bare Ru(0001) versus methylated amorphous SiO2 (a model of SiOCH), with 2.8 Si-CH3 and 1.4 OH per nm², initial uptake of tricarbonyl(trimethylenemethane)ruthenium after the inhibitor acetylacetone (enol) (100 Pa; a layer with a one-molecule gap in each cell wherever it stays), precursor at 10 Pa by transition-state theory on r²SCAN+rVV10 (no better than guessing on published processes) (remark: this method missed its lab check on sticking probabilities; first steps on ideal surfaces, not a film's selectivity; one patch of a glass that a learned potential made; the limits are for a further step that takes 1 s or no time; the slab may have a lower form; this approach missed its lab check on selectivity; uptake on Ru(0001) is rough; uptake on SiOCH may be too low) → lower limit of log10 of the uptake rate on Ru(0001) over that on SiOCH (250 °C) 9.7, lower limit of log10 of the uptake rate on Ru(0001) over that on SiOCH (350 °C) 8.8, upper limit of log10 of the uptake rate on Ru(0001) over that on SiOCH (250 °C) 11.1, upper limit of log10 of the uptake rate on Ru(0001) over that on SiOCH (350 °C) 12.1